DFT results

[HSE06 with spin-orbit coupling where it matters, at 300 K] Ag2CdGeSe3Te (Cm): density-of-states mass of the holes in HSE06 = 0.52 mₑ